DFT results

According to r2SCAN, the NbPtGe(11-20) surface (P-6m2) (slab thickness = 10.8 Å) has a workfunction of 4.7 eV.
According to PBEsol, the (110) surface of TiAu3Zn2 (P4/mmm) (6.5 Å film) has a workfunction of 4.6 eV.